Simulation summary

Compound	Symmetry	Functional	Incompressibility [GPa]
InAu₂Hf₂	P4₂/mnm	r²SCAN	146
Pt₃Pd₃Ti₂	P6₃/mmc	r²SCAN	229
ordered TaSe₀.₅S₁.₅	P6̄m2	r2SCAN+rVV10	53
C₉H₁₀O₂	P2₁	r2SCAN+rVV10	12
Ca2TiTaO6	P21/m	r2SCAN+U	170
WMoB2	I-4m2	r²SCAN	342
C₉H₁₂N₂O₂S	P2₁	r2SCAN+rVV10	13
Al₈Mn₄Tb	I4/mmm	r²SCAN	96
Y5AgGa4	P4/mmm	r²SCAN	70
Y₅Ca	Amm2	r²SCAN	36
SnCuNiY	F4̄3m	r²SCAN	110
CH₂ClHgN₅	P2₁/c	r2SCAN+rVV10	39
BaAu2InS4	I222	r2SCAN+rVV10	45
Sr2AgIrO6	P-1	r²SCAN	100
ReBa₂NaN₄	P2₁/m	r²SCAN	59
PtPd₃B	Immm	r²SCAN	190
AuIr₃La₆	P2₁/m	r²SCAN	53
Au₄Mg₄Ca₃	Immm	r²SCAN	57
V2NiGa	Immm	r²SCAN	153
BaP₃	C2/m	r2SCAN+rVV10	48
Sn₂Ni₂TaSc	R3m	r²SCAN	132
Ir₄ScSr₂Ge₃	P4̄m2	r²SCAN	127
Pd₈YCaB₂	P6/mmm	r²SCAN	146
CrNbSe4S	P21/m	r2SCAN+rVV10	42